DFT results

Compound	Space group	System	Theory	Result
AlNb	Fd-3m	in the WAl lattice	LDA	average DOS within approximately ±0.2 eV of the Fermi level 0.813 states/eV per atom; Fermi-surface average of v$_{F}$ 3.987 10⁵ m/s
Ag$_{4}$PtCu	C2/m	-	LDA	average DOS within approximately ±0.2 eV of the Fermi level 0.321 states/eV per atom; Hill shear modulus 43.47 GPa; aggregate Young's modulus Y (VRH) 120.0 GPa; VRH Poisson's ratio 0.380; speed of sound (longitudinal, polycrystalline) 4.208 km/s; shear sound speed (polycrystalline) 1.853 km/s
PbFeCo$_{2}$	Fm-3m	-	r2SCAN	average DOS within approximately ±0.2 eV of the Fermi level 0.168 states/eV per atom; Fermi-surface average of v$_{F}$ 9.539 10⁵ m/s; spin polarization around the Fermi energy 80.65 %; maximum spin magnetic moment on a single atom 3.201 μB
AlInBaGe$_{2}$	P3m1	-	HSE06	average DOS within approximately ±0.2 eV of the Fermi level 0.051 states/eV per atom
L12 Cu$_{3}$Pt	-	under biaxial strain of +2.4% in the (001) plane, other dimensions fixed	LDA	average DOS within approximately ±0.2 eV of the Fermi level 0.494 states/eV per atom; Fermi-surface average of v$_{F}$ 5.477 10⁵ m/s
InZrSe	P4/nmm	-	WC	average DOS within approximately ±0.2 eV of the Fermi level 0.519 states/eV per atom
fluorite-type CoSi2	Fm-3m	+1% biaxial strain in the (001) plane	HSE06	average DOS within approximately ±0.2 eV of the Fermi level 0.260 states/eV per atom; Fermi-surface average of v$_{F}$ 9.730 10⁵ m/s; strain-induced change in total energy 1.650 meV/atom; avg. in-plane stress (+ = tension) 2.272 GPa
Os$_{2}$Mn$_{2}$YLaP$_{4}$	C222	-	PBEsol	average DOS within approximately ±0.2 eV of the Fermi level 0.577 states/eV per atom; Hill shear modulus 95.39 GPa; aggregate Young's modulus Y (VRH) 235.8 GPa; VRH Poisson's ratio 0.236; speed of sound (longitudinal, polycrystalline) 5.521 km/s; shear sound speed (polycrystalline) 3.246 km/s
Hf4AuSnN2	P-6m2	-	r2SCAN	average DOS within approximately ±0.2 eV of the Fermi level 0.349 states/eV per atom
Zr$_{2}$GeSi$_{2}$	C2/c	-	LDA	average DOS within approximately ±0.2 eV of the Fermi level 0.339 states/eV per atom
SnHfSe$_{3}$Te	P3m1	-	vdW-DF3-opt1	average DOS within approximately ±0.2 eV of the Fermi level 0.130 states/eV per atom
GaZnSrGe$_{2}$	I-4m2	-	PBEsol	average DOS within approximately ±0.2 eV of the Fermi level 0.299 states/eV per atom; Hill shear modulus 13.58 GPa; aggregate Young's modulus Y (VRH) 37.79 GPa; elastic modulus C$_{11}$ 66.03 GPa; elastic modulus C$_{12}$ 61.02 GPa; elastic modulus C$_{13}$ 49.49 GPa
Pd5CdSe	P4/mmm	-	vdW-DF3-opt1	average DOS within approximately ±0.2 eV of the Fermi level 0.298 states/eV per atom
black phosphorus (P)	-	-0.75% uniaxial strain parallel to [100]	r2SCAN+D3(BJ)	average DOS within approximately ±0.2 eV of the Fermi level 0.016 states/eV per atom; strain-induced change in total energy 0.637 meV/atom; uniaxial stress (tension positive) -1.404 GPa
AgPt	P4/nmm	on the lattice of RuPt	HSE12	average DOS within approximately ±0.2 eV of the Fermi level 0.323 states/eV per atom; Fermi-surface average of v$_{F}$ 10.15 10⁵ m/s
ZnCuSr$_{2}$	R3m	-	r2SCAN	average DOS within approximately ±0.2 eV of the Fermi level 0.670 states/eV per atom; Fermi-surface average of v$_{F}$ 5.121 10⁵ m/s; Drude plasma energy ħω_p averaged over directions 4.409 eV; intraband plasma frequency ω$_{p}$ (E ∥ ab) 4.540 eV; Drude plasma energy ħω_p along the c axis 4.136 eV; product of resistivity and electron mean free path, averaged over directions 16.02 10⁻¹⁶ Ω m²
AlLu	Pm-3m	-	r2SCAN+SOC	average DOS within approximately ±0.2 eV of the Fermi level 0.366 states/eV per atom; Fermi-surface average of v$_{F}$ 6.869 10⁵ m/s
BaIn2O2	I41/amd	-	HSE06	average DOS within approximately ±0.2 eV of the Fermi level 0.470 states/eV per atom
AlGa$_{2}$BSb$_{4}$	P3m1	-	vdW-DF3-opt1	average DOS within approximately ±0.2 eV of the Fermi level 0.052 states/eV per atom
Ru$_{5}$TaSi$_{4}$	P4/mmm	(110) biaxial strain, ε = +0.75%	GAM	average DOS within approximately ±0.2 eV of the Fermi level 0.379 states/eV per atom; avg. in-plane stress (+ = tension) 3.525 GPa
WMo$_{3}$N$_{4}$	P-6m2	uniaxial strain ∥ [11-20]: +1.6%, transverse dimensions constant	MGGAC	average DOS within approximately ±0.2 eV of the Fermi level 0.526 states/eV per atom
VB$_{3}$	C2/m	-	BEEF-vdW	average DOS within approximately ±0.2 eV of the Fermi level 0.187 states/eV per atom
TaTiBa$_{2}$O$_{6}$	Fm-3m	-	TPSS	average DOS within approximately ±0.2 eV of the Fermi level 0.228 states/eV per atom
Ni$_{4}$PdSc	F-43m	+1.5% uniaxial strain parallel to [110]	HSE06	average DOS within approximately ±0.2 eV of the Fermi level 0.755 states/eV per atom; strain-induced change in total energy 1.658 meV/atom; uniaxial stress (tension positive) 2.879 GPa
Ti$_{3}$HfC$_{2}$N$_{2}$	Pmmm	-	optB86b-vdW	average DOS within approximately ±0.2 eV of the Fermi level 0.295 states/eV per atom
Pd3Sn2S2	R-3m	-	LDA	average DOS within approximately ±0.2 eV of the Fermi level 0.461 states/eV per atom
CoRhCaP$_{2}$	I-4m2	-	PBEsol	average DOS within approximately ±0.2 eV of the Fermi level 0.625 states/eV per atom; spin polarization around the Fermi energy 13.17 %; Hill shear modulus 79.16 GPa; aggregate Young's modulus Y (VRH) 197.3 GPa; elastic modulus C$_{11}$ 227.5 GPa; elastic modulus C$_{12}$ 64.04 GPa
Pd$_{5}$SiP	P4/mmm	in the Ni$_{5}$SiP lattice	rMS-RPBEl	average DOS within approximately ±0.2 eV of the Fermi level 0.301 states/eV per atom
Sn$_{3}$Ag	R-3m	-	r2SCAN+D3(BJ)-ATM	average DOS within approximately ±0.2 eV of the Fermi level 0.480 states/eV per atom; Fermi-surface average of v$_{F}$ 10.80 10⁵ m/s
Ag$_{2}$LaSrSi$_{2}$	P-3m1	-	PBEsol	average DOS within approximately ±0.2 eV of the Fermi level 0.556 states/eV per atom; Hill shear modulus 32.00 GPa; aggregate Young's modulus Y (VRH) 82.84 GPa; elastic modulus C$_{11}$ 129.5 GPa; elastic modulus C$_{12}$ 61.21 GPa; elastic modulus C$_{13}$ 46.90 GPa
Al$_{2}$Hf	P6/mmm	in the YAl$_{2}$ lattice	HSE06	average DOS within approximately ±0.2 eV of the Fermi level 0.348 states/eV per atom; Fermi-surface average of v$_{F}$ 7.968 10⁵ m/s
Nb$_{4}$CN$_{3}$	Pmm2	-	PBEsol+SOC	average DOS within approximately ±0.2 eV of the Fermi level 0.401 states/eV per atom